Simulation summary

* bare TiN(100), surface Ti atom (bonded to 5 N, and to O of the adsorbate; 0.5 Å above the adsorbate-free surface's top heavy atom) beside the adsorbed product of the step RuO4 → RuO3* + O*, coverage 0.86 per nm²: PBEsol ΔSCF on r2SCAN+rVV10 geometries (remark: its lab check passed, but had no case like this; may be in another magnetic state; its calibration, in a metal, may not carry over; the product may have lower forms) Ti 2p3/2 core-level binding energy relative to EF (calibrated against one experimental peak) 454.78 eV
* pristine C54 TiSi2(001), surface Ti atom (bonded to 8 Si, and to Cl of the adsorbate; 0.1 Å above the adsorbate-free surface's top heavy atom) beside reacted SiMe3Cl (split into C3H9Si (on Si and Ti) and Cl (on Ti)), coverage 0.64 × 10¹⁴ cm⁻²: RPBE ΔSCF on r2SCAN+rVV10 geometries (remark: its lab check passed, but had no case like this; the thin slab distorts; the surface is metastable, as it has a lower form; its calibration, in a metal, may not carry over; other products may be lower) Ti 2p3/2 core-level binding energy relative to EF (calibrated against one experimental peak) 454.26 eV